DFT results

Crystal & Case & Method & Remark & Fermi level above the monoclinic HfO$_2$ VBM at which charge states +2 and 0 have equal formation energy [eV] & (+2/0) charge transition level below the CBM of monoclinic HfO$_2$ [eV] & (+2/0) charge transition level above the VBM of amorphous SiO$_2$ [eV] & CTL (+2/0) depth below the a-SiO$_2$ CBM [eV] \\
\hline
oxygen at an interstitial site near the junction of monoclinic-phase HfO$_2$(001) and amorphous SiO$_2$ & 2.1 Å into the monoclinic HfO2 from interface 1, bonded to 1 O at charge +2, bonded to 1 Hf + 2 Si at charge -2 & HSE06 & one site in one model; includes a wider rearrangement of the stack; the defect moves or rebonds away from this site; not converged with the cell's size; its depth differs with its charge; this method missed its lab check & 1.85 & 3.83 & 2.39 & 5.08 \\